With G0W0@ωB97X-D3(BJ)//ωB97X-D3(BJ), we obtain for gaseous SiHFI2 (name: fluorodiiodosilane) (remark: not checked against measurements) an E_B of occupied level 10 (numbered from the HOMO, degenerate levels grouped) of 21.5 eV, an E_B of occupied level 11 (numbered from the HOMO, degenerate levels grouped) of 22.3 eV and an E_B of occupied level 12 (numbered from the HOMO, degenerate levels grouped) of 37.6 eV.
With G0W0@ωB97X-D3(BJ)//ωB97X-D3(BJ), we obtain for gaseous SiF3(NHMe) (name: trifluoro(methylamino)silane) (remark: not checked against measurements) an E_B of occupied level 10 (numbered from the HOMO, degenerate levels grouped) of 20.1 eV, an E_B of occupied level 11 (numbered from the HOMO, degenerate levels grouped) of 22.9 eV, an E_B of occupied level 12 (numbered from the HOMO, degenerate levels grouped) of 28.4 eV, an E_B of occupied level 13 (numbered from the HOMO, degenerate levels grouped) of 37.6 eV and an E_B of occupied level 14 (numbered from the HOMO, degenerate levels grouped) of 38.4 eV.